DFT results

At the DFT-LDA level, Sb substituting for Sn (next to 4 Ag, 2 Cu and 8 Ni) in Ni8AgCu3Sn4 (P4/mmm) (1 in 8) shows an electronic DOS in a window of about ±0.4 eV centered on the Fermi energy of 0.573 states/eV per atom.

At the r2SCAN meta-GGA level, CaSr2Ba3O6 (P-62m, hexagonal) shows a calculated E_gap of 3.15 eV.

At the HSE06 hybrid DFT level, the (100) surface of AgYCaS3 (P21/m, monoclinic) (14.6 Å thick) shows a calculated E_gap of 1.84 eV.

At the rev-vdW-DF2 level, the (010) surface of Al3NiY (Pnma, orthorhombic) (4.0 Å thick) shows an electronic DOS in a window of about ±0.2 eV centered on the Fermi energy of 0.971 states/eV per atom.

According to r2SCAN meta-GGA, a neutral As vacancy (site 2 of 5) in In6GaN2As5 (R3m) (42-atom cell) has an electronic DOS in a window of about ±0.4 eV centered on the Fermi energy of 0.119 states/eV per atom.

At the r2SCAN+D3(BJ)-ATM level, a neutral Au monovacancy (V_Au) in Bi3Au3Ba (P63/m, hexagonal) (28 atoms/cell) shows an electronic DOS in a window of about ±0.4 eV centered on the Fermi energy of 0.385 states/eV per atom.

According to HSE06 hybrid DFT, Ca incorporated on the Rb sublattice (Ca_Rb) in RbTe (Pbam, orthorhombic) (site fraction 1/16) (remark: doubtful: the cells may be in different spin or electronic states, so their differences needn't come from the stated change) has a calculated largest eigenvalue gap in the neighborhood of the Fermi level of 0.803 eV.

At the TPSS level, Ta9VMo6 (Cm) (far pair) shows an electronic DOS in a window of about ±0.4 eV centered on the Fermi energy of 0.919 states/eV per atom.

At the HSEsol level, the (010) surface of ZrHf2Sc3N6 (C2/m, monoclinic) (4.8 Å thick) shows a work function φ of 2.80 eV.

At the r2SCAN meta-GGA level, the (110) surface of TiCs2F6 (Fm-3m, cubic) (12.7 Å thick) shows a surface energy per unit area of 0.15 J/m^2.

According to HSE06 hybrid DFT, CuNaK2F6 elpasolite (remark: not the ground state) has a maximum local spin moment of 1.248 Bohr magnetons.

At the WC level, Mg incorporated on the Ge sublattice (Mg_Ge) (4-fold site) in monoclinic CaGe2O5 (Mg doping level: 25%) shows a total magnetic moment per cell of 2 Bohr magnetons and a maximum local spin moment of 0.354 Bohr magnetons.

At the HSE06 hybrid DFT level, Al2CuAu4Mg (R-3m, rhombohedral) (remark: doubtful) shows an electronic DOS in a window of about ±0.4 eV centered on the Fermi energy of 0.206 states/eV per atom.

In experiments on Fe3Si (DO3, Fm-3m), the saturation moment per atom is 1.2 μB (extrapolated to 0 K). According to rVV10, Fe3Si (P63/mmc) has a net spin moment of 1.30 Bohr magnetons per atom.

According to HSE06 hybrid DFT, WNb3CN3 (P3m1, trigonal) has a calculated E_gap of 0.00 eV.

According to r2SCAN meta-GGA, the (110) surface of ReTl2Cl2Br4 (C2/m, monoclinic) (23.0 Å thick) (remark: not the ground state) has an E_vac − E_CBM of 4.70 eV.

According to rMS-RPBEl, the (10-10) surface of Mo2HfN3 (P6322, hexagonal) (8.7 Å thick) (remark: doubtful: the differences between the cells may be largely numerical noise or rounding) has a work function φ of 3.13 eV.

According to r2SCAN+SOC, Ba3In2Ge2 (Immm) (remark: doubtful: it includes the strain energy of another functional's geometry) has a formation energy per atom of -0.66 eV atom⁻¹.

According to HSE06 hybrid DFT, RuPdSb (F-43m) has a mean atomic volume of 18.2 Å3/atom.

According to r2SCAN meta-GGA, the (100) surface of CoLaGe3 (I4mm, tetragonal) (6.5 Å thick) has an electronic DOS in a window of about ±0.2 eV centered on the Fermi energy of 0.478 states/eV per atom.

At the DFT (PBEsol) level, GaCuTe2 (P3m1, trigonal) shows a mean atomic volume of 27.0 Å3/atom.

According to r2SCAN meta-GGA, Pt2SSe2Te (P21) has an electron effective mass of 0.63 m_0.

According to BEEF-vdW, Se incorporated on the Br sublattice (Se_Br) (3-fold site) in ordered Cs0.6Li0.4Br (Cm, monoclinic) (site fraction 1/15) (remark: doubtful: it includes the strain energy of another functional's geometry) has a substitutional energy of 2.70 eV.

As measured, IrS2 (Pnma) has a formation enthalpy of -138 kJ/mol, or -0.4768 eV/atom. At the revTPSS level, pyrite-type IrS2 (remark: doubtful: it includes the strain energy of another functional's geometry) shows a formation energy per atom of -0.24 eV atom⁻¹.